Computed values

According to r²SCAN+rVV10, the reaction O-SiH(NMe2)2* + O3 → O-Si(NMe2)2(OOOH)* (oxidant's insertion; following O-H* + SiH(NMe2)3 → O-SiH(NMe2)2* + HNMe2; the grafted Si is bonded to one O of the surface) on α-cristobalite SiO2(101) with 4.9 single silanols per nm² (1.63 nm² cell) has a ZPE(TS) − ZPE(adsorbed state) of -0.12 eV, a ΔZPE of the transition state relative to the separated reactants of -0.07 eV, a ZPE contribution to the adsorption energy of the precursor state before reaction of 0.05 eV and a ZPE correction to the reaction energy, separated reactants → product of 0.18 eV.

At the r²SCAN+rVV10 level, the reaction NH3(g) + CH3* → NH2* + CH4(g) (exchange with a surface group; the molecule's H atom bonds to the surface group's C atom, and the rest of the molecule stays on the surface) at a surface Ga atom on otherwise H-terminated GaN(0001) with one Mg atom substituted at the nearest equivalent top-layer site not bonded to the reaction site (75% H coverage of the top-layer atoms, H bonded to a neighbouring Ga, lateral cell area 1.05 nm²) (remark: other bonds change too; the surface rearranged as it relaxed) shows a ZPE correction to Ea (initial state of the path as reference) of -0.17 eV, a ΔZPE of the transition state relative to the separated reactants of -0.03 eV, a ZPE contribution to the adsorption energy of the precursor state before reaction of 0.12 eV and a zero-point vibrational contribution to the energy of reaction, from isolated reactants to isolated products of 0.02 eV.

According to r²SCAN+rVV10, the reaction N-H* + SiH2Cl2 → N-SiHCl2* + H2 (first ligand exchange) on NH2/NH-terminated β-Si3N4(0001) (6.0 and 6.0 nm⁻², respectively) (in-plane supercell area of 1.50 nm²) (remark: other bonds change too) has a ZPE contribution to Ea (from the adsorbed state) of -0.10 eV, a zero-point energy of the transition state relative to that of the isolated reactants of -0.07 eV and a vibrational zero-point energy of the separated products relative to the separated reactants of -0.20 eV.

At the r²SCAN+rVV10 level, the etch step (*Si)2(*SiF)GeF + HF(g) → (*Si)(*SiF)GeF2 + *SiH (HF breaking the Ge-Si back bond) on Si0.5Ge0.5(100)-(2×1) with its dimer atoms each bearing one F (four-coordinate germanium site, initial bond distances 1.74 Å to fluorine and 2.40, 2.41 and 2.46 Å to silicon, 1.22 nm² cell) (remark: one random arrangement of the alloy) shows a ΔE_ZPE for the barrier measured from the adsorbed state of -0.13 eV, a zero-point correction to the apparent activation barrier, measured from the separated reactants of -0.06 eV, a zero-point energy contribution to the adsorption energy prior to reaction of 0.07 eV and a ZPE correction to the reaction energy (separated reactants → product) of 0.01 eV.

According to r²SCAN+rVV10, the etch step Cl2(g) → Cl (on a further Si) + Cl (on its neighbour Si), with the surface's Si-Si and Si-Si and Si-H parted (the first reaction of Cl2 near the Si-Si back bond of (*Si)3SiH) on mono-H-terminated Si(111), one H per top-layer Si (surface area of 1.15 nm² per cell) has a ΔE_ZPE for the barrier measured from the adsorbed state of -0.01 eV, a zero-point correction to the apparent activation barrier, measured from the separated reactants of 0.01 eV, a zero-point energy contribution to the adsorption energy prior to reaction of 0.02 eV and a ZPE correction to the reaction energy (separated reactants → product) of 0.03 eV.

According to r²SCAN+rVV10, the reaction H* + H* → H2(g) (recombinative desorption) at neighbouring atoms of two dimers in one row (Ge-H and Sn-H) on clean Ge(001)-(2×1) apart from the reaction site (A = 2.56 nm² per surface cell) has a ZPVE correction to the activation barrier of -0.09 eV and a ZPE contribution to the reaction energy, taken to the separated products of -0.10 eV.

According to r²SCAN+rVV10, the etch step HF(g) → F (on 1 W) + H (on 1 O) (HF splitting its H-F bond, starting over W and O) on W(110), with half a layer of O in threefold hollows (2×1) (1.13 nm² cell) has a ΔE_ZPE for the barrier measured from the adsorbed state of -0.07 eV, a zero-point correction to the apparent activation barrier, measured from the separated reactants of -0.01 eV, a zero-point energy contribution to the adsorption energy prior to reaction of 0.06 eV and a ZPE correction to the reaction energy (separated reactants → product) of 0.10 eV.

According to r²SCAN+rVV10, the ligand transfer F* + SiCl2(CH3)2 → Cl* + SiFCl(CH3)2, which hands Cl to the added Zr atom (originally bonded to 6 F) on β-ZrF4(100) + 1 ZrF4 unit (surface area of 1.54 nm² per cell) has a ΔE_ZPE for the barrier measured from the adsorbed state of 0.00 eV, a zero-point correction to the apparent activation barrier, measured from the separated reactants of 0.04 eV, a zero-point energy contribution to the adsorption energy prior to reaction of 0.03 eV and a difference in zero-point vibrational energy between the separated products and the separated reactants of 0.01 eV.

At the r²SCAN+rVV10 level, the reaction GeH4(g) + H* → GeH3* + H2(g) (exchange with a surface group; the molecule's Ge atom gives one of its own H atoms to the leaving group, and takes the surface's) at a surface Si atom on H-covered Si(001)-2×1, with one C atom just under the site (A = 2.36 nm² per surface cell) shows a ZPE(TS) − ZPE(adsorbed state) of -0.12 eV, a ΔZPE of the transition state relative to the separated reactants of -0.09 eV, a ZPE contribution to the adsorption energy of the precursor state before reaction of 0.03 eV and a zero-point vibrational contribution to the energy of reaction, from isolated reactants to isolated products of -0.11 eV.

According to r²SCAN+rVV10, the reaction HfCl4 → HfCl3* + Cl* (dissociative adsorption) on ruthenium (0001) surface with a quarter monolayer of oxygen adsorbed at hcp sites in a (2×2) pattern (A = 1.01 nm² per surface cell) has a ZPE(TS) − ZPE(adsorbed state) of -0.02 eV, a ΔZPE of the transition state relative to the separated reactants of -0.01 eV, a ZPE contribution to the adsorption energy of the precursor state before reaction of 0.01 eV and a ZPE correction to the reaction energy, separated reactants → product of 0.01 eV.

According to r²SCAN+rVV10, the reaction O-H* + Al(OiPr)3 → O-Al(OiPr)2* + iPrOH (first ligand exchange) on hydroxylated α-Al2O3 substrate, (0001) face, bridging OH site density 15.3 nm⁻² (A = 1.37 nm² per surface cell) has a ZPE(TS) − ZPE(adsorbed state) of -0.12 eV, a ΔZPE of the transition state relative to the separated reactants of -0.12 eV and a ZPE contribution to the adsorption energy of the precursor state before reaction of 0.00 eV.

At the r²SCAN+rVV10 level, the reaction 2 N (adatoms) → N2(g) (desorption of a group V dimer) at two adatoms in neighbouring hollows (bare N and bare N) on clean InN(0001) with N adatoms (not counting the cost of moving one adatom there from the 2×2 pattern, 1.30 nm² cell) shows a ZPVE correction to the activation barrier of -0.05 eV and a ZPE contribution to the reaction energy, taken to the separated products of -0.04 eV.

According to r²SCAN+rVV10, the etch step CHF3(g) → CHF2 (on 1 Hf and 1 O) + F (on 2 Hf) (CHF3 breaking its C-F bond) on adsorbate-free m-HfO2(001) (surface area of 1.06 nm² per cell) (remark: the surface is metastable, as it has a lower form) has a ΔE_ZPE for the barrier measured from the adsorbed state of -0.17 eV, a zero-point correction to the apparent activation barrier, measured from the separated reactants of -0.15 eV, a zero-point energy contribution to the adsorption energy prior to reaction of 0.03 eV and a ZPE correction to the reaction energy (separated reactants → product) of 0.03 eV.

At the r²SCAN+rVV10 level, the reaction NH2* + H* → NH3(g) (recombinative desorption) at two neighbouring top atoms (Al-NH2 and Al-H) on otherwise H-covered AlN(0001) (H on three top atoms in four, 1.00 nm² cell) (remark: the surface rearranged as it relaxed) shows a zero-point correction to the activation barrier of -0.10 eV and a zero-point correction to the reaction energy (to the separated products) of -0.04 eV.

According to r²SCAN+rVV10, the reaction Cu(acac)2 → Cu(acac)* + acac* (dissociative adsorption) on pristine Ir(111) surface (A = 1.02 nm² per surface cell) (remark: crowded by its periodic images; the saddle covers only a later part of the step) has a ZPE correction to Ea (initial state of the path as reference) of -0.01 eV and a ΔZPE of the transition state relative to the separated reactants of -0.05 eV.

According to r²SCAN+rVV10, the reaction SiH4(g) → SiH3* + H* (dissociative adsorption) at the two atoms of one dimer (bare As and bare As) on clean GaAs(001) with the β2(2×4) reconstruction (top dimer, 2.55 nm² surface cell) has a ZPE(TS) − ZPE(adsorbed state) of -0.08 eV, a ΔZPE of the transition state relative to the separated reactants of -0.05 eV, a ZPE contribution to the adsorption energy of the precursor state before reaction of 0.04 eV and a ZPE correction to the reaction energy, separated reactants → product of 0.03 eV.